Task: estimate the r²SCAN result for YPt₂GeSi (P4/nmm).
Answer: absorptive part of the interband relative permittivity at 3 eV 11 and absorptive part of the interband relative permittivity at 5 eV 8.1

Task: estimate the r²SCAN result for FeSn2 (I4/mcm).
Answer: absorptive part of the interband relative permittivity at 0.5 eV 42, absorptive part of the interband relative permittivity at 0.75 eV 54, absorptive part of the interband relative permittivity at 1 eV 43, absorptive part of the interband relative permittivity at 1.25 eV 42, absorptive part of the interband relative permittivity at 1.5 eV 39 and absorptive part of the interband relative permittivity at 2 eV 45

Task: estimate the r²SCAN result for LaMgZnGa2 (I-4m2).
Answer: absorptive part of the interband relative permittivity at 0.5 eV 46, absorptive part of the interband relative permittivity at 0.75 eV 38, absorptive part of the interband relative permittivity at 1 eV 38, absorptive part of the interband relative permittivity at 1.25 eV 34, absorptive part of the interband relative permittivity at 1.5 eV 25 and absorptive part of the interband relative permittivity at 2 eV 21

Task: estimate the r²SCAN result for La2ScPd3Al4 (P-4m2).
Answer: absorptive part of the interband relative permittivity at 0.5 eV 71, absorptive part of the interband relative permittivity at 0.75 eV 55, absorptive part of the interband relative permittivity at 1 eV 42, absorptive part of the interband relative permittivity at 1.25 eV 24, absorptive part of the interband relative permittivity at 1.5 eV 27 and absorptive part of the interband relative permittivity at 2 eV 13

Q: What does r²SCAN give for CaIn2Ge (P4/mmm)?
A: The absorptive part of the interband relative permittivity at 3 eV is 8.3 and the absorptive part of the interband relative permittivity at 5 eV is 3.9.

Q: What does r²SCAN give for Y₅Ag₄Al (P4/mmm)?
A: The absorptive part of the interband relative permittivity at 3 eV is 8.1 and the absorptive part of the interband relative permittivity at 5 eV is 4.5.

Q: What does r²SCAN give for Sr₃Ge₃Si (C2/m)?
A: The absorptive part of the interband relative permittivity at 0.5 eV is 18, the absorptive part of the interband relative permittivity at 0.75 eV is 22, the absorptive part of the interband relative permittivity at 1 eV is 19, the absorptive part of the interband relative permittivity at 1.25 eV is 17, the absorptive part of the interband relative permittivity at 1.5 eV is 14 and the absorptive part of the interband relative permittivity at 2 eV is 13.

Q: What does r²SCAN give for Y2Ru2Zn2C (C2/m)?
A: The absorptive part of the interband relative permittivity at 0.5 eV is 46, the absorptive part of the interband relative permittivity at 0.75 eV is 39, the absorptive part of the interband relative permittivity at 1 eV is 34, the absorptive part of the interband relative permittivity at 1.25 eV is 28, the absorptive part of the interband relative permittivity at 1.5 eV is 22 and the absorptive part of the interband relative permittivity at 2 eV is 20.

Task: estimate the r²SCAN result for NiAuBi₃ (C2/m).
Answer: absorptive part of the interband relative permittivity at 3 eV 18 and absorptive part of the interband relative permittivity at 5 eV 6.6

Q: What does r²SCAN give for Ca₃In₂Ga₉ (Immm)?
A: The absorptive part of the interband relative permittivity at 3 eV is 18 and the absorptive part of the interband relative permittivity at 5 eV is 4.8.

Task: estimate the r²SCAN result for Mg₅Ag₅Zn₂ (R3̄m).
Answer: absorptive part of the interband relative permittivity at 0.5 eV 114, absorptive part of the interband relative permittivity at 0.75 eV 62, absorptive part of the interband relative permittivity at 1 eV 37, absorptive part of the interband relative permittivity at 1.25 eV 18, absorptive part of the interband relative permittivity at 1.5 eV 9.3 and absorptive part of the interband relative permittivity at 2 eV 10

Task: estimate the r²SCAN result for Sc₆P₂O (P2₁/c).
Answer: absorptive part of the interband relative permittivity at 3 eV 6.7 and absorptive part of the interband relative permittivity at 5 eV 7.5

Task: estimate the r²SCAN result for Y2ScIr4Ga3 (P-4m2).
Answer: absorptive part of the interband relative permittivity at 0.5 eV 56, absorptive part of the interband relative permittivity at 0.75 eV 30, absorptive part of the interband relative permittivity at 1 eV 21, absorptive part of the interband relative permittivity at 1.25 eV 20, absorptive part of the interband relative permittivity at 1.5 eV 20 and absorptive part of the interband relative permittivity at 2 eV 19

Task: estimate the r²SCAN result for YMg₂ZrAu₄ (P4/mmm).
Answer: absorptive part of the interband relative permittivity at 0.5 eV 73, absorptive part of the interband relative permittivity at 0.75 eV 34, absorptive part of the interband relative permittivity at 1 eV 22, absorptive part of the interband relative permittivity at 1.25 eV 16, absorptive part of the interband relative permittivity at 1.5 eV 12 and absorptive part of the interband relative permittivity at 2 eV 8.8

Task: estimate the r2SCAN+rVV10 result for Sr₂AgAu₃Bi₄ (P4̄m2).
Answer: absorptive part of the interband relative permittivity at 0.5 eV 19, absorptive part of the interband relative permittivity at 0.75 eV 11, absorptive part of the interband relative permittivity at 1 eV 19, absorptive part of the interband relative permittivity at 1.25 eV 20, absorptive part of the interband relative permittivity at 1.5 eV 19 and absorptive part of the interband relative permittivity at 2 eV 20

Task: estimate the r²SCAN result for PtZn₂In (P6₃/mmc).
Answer: absorptive part of the interband relative permittivity at 0.5 eV 38, absorptive part of the interband relative permittivity at 0.75 eV 26, absorptive part of the interband relative permittivity at 1 eV 14, absorptive part of the interband relative permittivity at 1.25 eV 9.7, absorptive part of the interband relative permittivity at 1.5 eV 14 and absorptive part of the interband relative permittivity at 2 eV 20

Task: estimate the r2SCAN+rVV10 result for Ca₂LaN (P4/nmm).
Answer: absorptive part of the interband relative permittivity at 3 eV 3.2 and absorptive part of the interband relative permittivity at 5 eV 3.6

Task: estimate the r²SCAN result for Li₂Mg₆Pd (P3̄m1).
Answer: absorptive part of the interband relative permittivity at 0.5 eV 76, absorptive part of the interband relative permittivity at 0.75 eV 22, absorptive part of the interband relative permittivity at 1 eV 13, absorptive part of the interband relative permittivity at 1.25 eV 15, absorptive part of the interband relative permittivity at 1.5 eV 20 and absorptive part of the interband relative permittivity at 2 eV 17

Task: estimate the r²SCAN result for TiNiPd (C2/m).
Answer: absorptive part of the interband relative permittivity at 3 eV 26 and absorptive part of the interband relative permittivity at 5 eV 9.9

Q: What does r2SCAN+rVV10 give for YSb₂ (Pnma)?
A: The absorptive part of the interband relative permittivity at 3 eV is 17 and the absorptive part of the interband relative permittivity at 5 eV is 9.1.

Q: What does r²SCAN give for InNb₂S₄ (Imm2)?
A: The absorptive part of the interband relative permittivity at 0.5 eV is 5.7, the absorptive part of the interband relative permittivity at 0.75 eV is 5.9, the absorptive part of the interband relative permittivity at 1 eV is 4.9, the absorptive part of the interband relative permittivity at 1.25 eV is 3.3, the absorptive part of the interband relative permittivity at 1.5 eV is 2.0 and the absorptive part of the interband relative permittivity at 2 eV is 5.0.

Q: What does r²SCAN give for Ca₃PdSi₃ (C2/m)?
A: The absorptive part of the interband relative permittivity at 3 eV is 11 and the absorptive part of the interband relative permittivity at 5 eV is 6.8.

Q: What does r²SCAN give for CaY₂In₉ (P4/mmm)?
A: The absorptive part of the interband relative permittivity at 0.5 eV is 38, the absorptive part of the interband relative permittivity at 0.75 eV is 42, the absorptive part of the interband relative permittivity at 1 eV is 51, the absorptive part of the interband relative permittivity at 1.25 eV is 45, the absorptive part of the interband relative permittivity at 1.5 eV is 41 and the absorptive part of the interband relative permittivity at 2 eV is 23.

Task: estimate the r²SCAN result for Sc₃IrO (R3̄c).
Answer: absorptive part of the interband relative permittivity at 3 eV 10 and absorptive part of the interband relative permittivity at 5 eV 8.8